First-principles data

## amorphous SiO2 with 4.1 OH per nm², surface O atom (bonded to Si, and to In of the adsorbate; 0.5 Å below the adsorbate-free surface's top heavy atom; one of 2 alike) beside the adsorbed product of the step O-H* + (O)2InMe* → (O)3In* + CH4 (earlier: InMe3 binds at O-H and loses Me as CH4, then the grafted group loses Me as CH4 to another O-H), coverage 0.69 per nm²
r2SCAN ΔSCF on r2SCAN+rVV10 geometries results
remark: its lab check passed, but had no case like this; one small patch, and a learned potential made the glass; the surface is metastable, as it has a lower form; the product may have lower forms
O 1s XPS binding energy referred to the vacuum level of the surface before adsorption and calibrated to a single measured peak: 537.26 eV
binding energy offset of the oxygen 1s photoemission peak from the substrate's own peak: -0.94 eV
O 1s initial-state shift vs. the substrate line: -0.38 eV
O 1s XPS shift due to final-state effects, measured from the substrate's own peak: -0.56 eV